HSE predicts that an Al–vacancy defect pair (Al_Hf–Vac_O) in m-hafnium oxide (charge +2, spin 1/2, on the O site with 3 Hf at a mean 2.08 Å, about C1 symmetry, nucleus: Hf with 6 O at 2.02 to 2.18 Å, 2.13 Å from the atom with the most spin) (remark: the isotropic part lacks core polarization) has an A_iso(¹⁷⁷Hf) of -22.6 MHz and a ¹⁷⁷Hf dipolar HFC A_dip (A∥ = A_iso + 2A_dip) of -0.80 MHz.